Calculated properties

[DFT (PBE)] tetragonal TiRuIrAl [#99], +3% uniaxial strain along [001], other dimensions held (remark: doubtful): energy difference ΔE with respect to the unstrained lattice = 14.94 meV atom⁻¹
[DFT (PBE)] SbVN2Cl2, nanosheet: theoretical band gap = 0.0 eV